Simulation summary

hybrid DFT (HSE06) gives Ag substituting for Zn (site 1 of 2) in Mg3Cd2Zn2O7 (space group Cm) (1 in 6) a computed HOMO-LUMO gap of 1.164 eV, a M_tot per cell of 1 μ_B and a maximum spin magnetic moment on a single atom of 0.391 μ_B.
DFT-PBEsol predicts that O replacing N (ON) (site 7 of 7) in Al2In2Sc3N7 (space group R3m, No. 160) (14.3% O-doped) has a computed HOMO-LUMO gap of 0.000 eV.
AM05 gives a neutral missing In atom (VIn) (site 2 of 5) in ordered InP0.5As0.5 (space group Pmm2, No. 25) (32 atoms/cell) (remark: doubtful: the moment doesn't fit the electron count, so bands are partly filled on this k-mesh) a computed HOMO-LUMO gap of 0.000 eV.
DD-RSH-CAM predicts that Au replacing In (AuIn) (site 2 of 2) in γ-indium(II) selenide (space group R3m, No. 160) (12.5% Au-doped) has a computed HOMO-LUMO gap of 0.673 eV.
DFT-PBEsol gives Y replacing Ba (YBa) in LaBaF5 (space group C2/c, No. 15) (substituted fraction x = 1/6) a computed HOMO-LUMO gap of 0.065 eV.
hybrid DFT (HSE06) gives P replacing Si (PSi) (site 1 of 8) in SnSi8C (space group P1, No. 1) (substituted fraction x = 1/32) a computed HOMO-LUMO gap of 0.000 eV.
PBE0 gives Bi substituting for Te (site 6 of 6) in MgCdTe2 (space group Pmm2) (16.7% Bi) a computed HOMO-LUMO gap of 0.000 eV.
r2SCAN-L gives Bi replacing Te (BiTe) (site 3 of 6) in Zn2Hg3CdTe6 (space group Pm, No. 6) (substituted fraction x = 1/12) a computed HOMO-LUMO gap of 0.000 eV.
WC predicts that Sb substituting for Te in Hg2SeTe (space group I-42d) (1 in 8) has a computed HOMO-LUMO gap of 0.000 eV.
PBE0 gives N replacing O (NO) (site 2 of 7) in lithium hexatitanate (space group C2/m, No. 12) (3.85% N-doped) a computed HOMO-LUMO gap of 2.868 eV, a M_tot per cell of 1 μ_B and a maximum spin magnetic moment on a single atom of 0.583 μ_B.
DFT (LDA) gives a neutral Si-on-Sn antisite defect (SiSn) in ordered Sn0.125Ge0.625Si0.25 (space group Pm, No. 6) (32 atoms/cell) (remark: doubtful: the k-points may have missed a band edge, or a crossing of bands) a computed HOMO-LUMO gap of 0.081 eV.
DFT (r2SCAN) gives AlCoAg2F7 weberite (remark: doubtful: two programs disagree under PBEsol) a computed HOMO-LUMO gap of 1.032 eV.
revPBE0 predicts that a neutral missing Al atom (VAl) (site 3 of 4) in Al5GaSc2N8 (space group Cm, No. 8) (32 atoms/cell) has a computed HOMO-LUMO gap of 2.213 eV, a M_tot per cell of 1 μ_B and a maximum spin magnetic moment on a single atom of 0.513 μ_B.
HISS predicts that a neutral P-on-As antisite (site 2 of 3) in In6N2PAs3 (space group P1) (24-atom cell) has a computed HOMO-LUMO gap of 0.174 eV.
r2SCANh predicts that Sb substituting for Sn in RbSn2Cl5 (space group Fmmm) (1 in 8) has a computed HOMO-LUMO gap of 1.829 eV, a M_tot per cell of 1 μ_B and a maximum spin magnetic moment on a single atom of 0.609 μ_B.
r2SCAN+rVV10 predicts that Bi substituting for Se (site 2 of 6) in In3AlSe6 (space group Cm) (1 in 18) has a computed HOMO-LUMO gap of 0.000 eV.
r2SCANh predicts that Ni replacing Si (NiSi) (site 3 of 3) in HP2-silicon(IV) sulfide (substituted fraction x = 1/12) has a computed HOMO-LUMO gap of 1.491 eV.
DFT-PBEsol gives Se replacing Te (SeTe) (3-fold site) in diindium tritelluride (space group Cm, No. 8) (substituted fraction x = 1/21) a computed HOMO-LUMO gap of 0.059 eV.
GW (G0W0@r2SCAN) predicts that a neutral B self-interstitial (B_i) in r-boron nitride (50 atoms/cell) has a computed HOMO-LUMO gap of 2.004 eV.
hybrid DFT (HSE06) predicts that Sc3In3TiSe8 (space group R-3m) has a computed HOMO-LUMO gap of 0.123 eV.
r2SCAN-L predicts that Ge replacing Al (GeAl) in Al2AuAgO4 (space group P-6m2, No. 187) (substituted fraction x = 1/8) has a computed HOMO-LUMO gap of 0.000 eV.
DFT-PBEsol predicts that a neutral missing Gd atom (VGd) in GdCsTe4 (space group P4/nbm, No. 125) (24 atoms/cell) has a computed HOMO-LUMO gap of 0.000 eV.
hybrid DFT (HSE06) gives Ag6SiSO8 (space group I4_1/amd, No. 141) a computed HOMO-LUMO gap of 0.989 eV.
DFT (r2SCAN) gives Ga4PAs2Sb (space group Amm2) a computed HOMO-LUMO gap of 0.180 eV.
hybrid DFT (HSE06) gives Sb replacing S (SbS) (site 2 of 2) in ordered CdS0.75Te0.25 (space group P-4m2, No. 115) (substituted fraction x = 1/12) a computed HOMO-LUMO gap of 0.000 eV.
optB88-vdW gives Mg replacing As (MgAs) in enargite Cu3AsS4 (12.5% Mg-doped) a computed HOMO-LUMO gap of 0.000 eV.
DFT (r2SCAN) predicts that Pb replacing Cr (PbCr) in Al3CrZn2O8 (space group R-3m, No. 166) (substituted fraction x = 1/4) has a computed HOMO-LUMO gap of 0.340 eV.
DFT (LDA) predicts that SnTi2ZrS8 (space group P2/m, No. 10) has a computed HOMO-LUMO gap of 0.000 eV.
hybrid DFT (HSE06) gives a neutral O self-interstitial (O_i) in H4CoO2Br2 (space group C2/m, No. 12) (27 atoms/cell) a computed HOMO-LUMO gap of 3.891 eV, a M_tot per cell of 9 μ_B and a maximum spin magnetic moment on a single atom of 2.624 μ_B.
DFT-PBEsol gives Cr replacing Al (CrAl) (site 2 of 3) in aluminium tetraoxycarbide (space group Cmc2_1, No. 36) (substituted fraction x = 1/24) a computed HOMO-LUMO gap of 0.614 eV.
DFT (r2SCAN) gives a neutral Ga-on-P antisite defect (GaP) (next to 3 Ga and 1 In) in Ga4In2P3Sb3 (space group P3m1, No. 156) (48 atoms/cell) a computed HOMO-LUMO gap of 0.000 eV.
DFT-PBEsol gives N substituting for O (next to 1 Mo) in MoO3 (space group Pnna) (1 in 24) a computed HOMO-LUMO gap of 0.150 eV.